GGA-PBEsol predicts that Cd (Fm$\bar{3}$m) has a D$_{calc}$ of 8.864 g/cm³ and a lattice parameter a of 4.384 Å. As measured, Cd (hexagonal, P63/mmc) has a density of 8.65 g/cm³ (298 K).

vdW-DF-C09 gives L10 FePd (P4/mmm) (no spin) an electronic density of states near the Fermi level (within about 0.4 eV) of 2.177 states/eV per atom.

GGA-PBEsol predicts that MoCo (Pm-3m) (remark: not the ground state) has a net magnetic moment μ of 0.90 μ_B/atom.

r²SCAN predicts that ScAlO$_3$ (R3m) has an electron effective mass m* of 1.57 m₀.